Q: What does HSE06 give for HfZrGa [P4/nmm]?
A: The formation enthalpy is -0.39 eV atom⁻¹.

Task: estimate the HSE06 result for ScTaC2 [R-3m].
Answer: formation enthalpy -0.84 eV atom⁻¹

Q: What does LDA give for Sc₂YN₃ [Immm]?
A: The formation enthalpy is -2.21 eV atom⁻¹.

Q: What does r2SCAN give for MgPo [F4̄3m]?
A: The formation enthalpy is -0.78 eV atom⁻¹.

Q: What does PBEsol give for HfSe [P6₃/mmc]?
A: The formation enthalpy is -1.19 eV atom⁻¹.

Task: estimate the PBEsol result for ScNaTe₂ [R3m].
Answer: formation enthalpy -1.10 eV atom⁻¹

Q: What does HSE06 give for SrPt2Hg3 [P6/mmm]?
A: The formation enthalpy is -0.44 eV atom⁻¹.

Task: estimate the r2SCAN result for Ca₂GeSiN₄ [I4̄].
Answer: formation enthalpy -1.11 eV atom⁻¹

Task: estimate the r2SCAN+rVV10 result for TaCrIr₁₀ [C2/m].
Answer: formation enthalpy -0.28 eV atom⁻¹

Q: What does rSCAN give for Ti₃TaC₂As₂ [P3m1] (remark: doubtful: it includes the strain energy of another functional's geometry)?
A: The formation enthalpy is -0.99 eV atom⁻¹.

Task: estimate the PBEsol result for InAl₂P₂As [P3m1].
Answer: formation enthalpy -0.40 eV atom⁻¹

Task: estimate the r2SCAN result for Ca2P [Pnnm].
Answer: formation enthalpy -1.01 eV atom⁻¹

Q: What does r2SCAN give for Zr2HfGeO8 [I-4]?
A: The formation enthalpy is -3.35 eV atom⁻¹.

Q: What does r2SCAN+D3(BJ)-ATM give for Li₂SnF₆ [P3̄1m]?
A: The formation enthalpy is -3.02 eV atom⁻¹.

Q: What does SevenNet-0+D3(BJ) (machine-learned potential) give for HfZrGe₂O₈ [Cm]?
A: The formation enthalpy is -2.56 eV atom⁻¹.

Task: estimate the r2SCAN+D3(BJ) result for CaMgGe₂Al [I4̄m2] (remark: doubtful: it includes the strain energy of another functional's geometry).
Answer: formation enthalpy -0.41 eV atom⁻¹